Calculated properties

* HfZrTaSe6 (P312), atomically thin sheet, 1 monolayer: DFT (LDA) density of states within about 0.2 eV of the Fermi level 0.406 states/eV per atom
* PtCo2Ni (P3m1), Fe_Pt defect, doped with 25% iron: SCAN density of states within about 0.4 eV of the Fermi level 0.708 states/eV per atom, spin polarisation near the Fermi level -59.50 %, net spin moment of the cell 21.45 μB, largest spin moment on one atom 3.086 μB
* chalcopyrite CdGeAs2(110) (I-42d), 6.3 Å slab: PBEsol+D3(BJ) electron affinity 4.62 eV
* GeSi2N4(010) (P2_1/m), 4.4 Å slab: DFT-PBEsol ionization energy 5.98 eV
* AgInSn (Cm): DFT-PBE density of states within about 0.2 eV of the Fermi level 0.431 states/eV per atom
* TiSn2S6 (P-3m1), Ta substituting for Ti, 1 in 4: LAK largest spin moment on one atom 0.243 μB
* RuCoSi2(110) (P4/mmm), 4.1 Å slab: DFT-PBEsol mean distance to the nearest neighbour 2.364 Å, distance between the film's outermost nuclei 2.021 Å, shortest distance between two atoms 2.329 Å
* Bi2ScAlO6 (I4/m): DFT-PBEsol calculated band gap 1.15 eV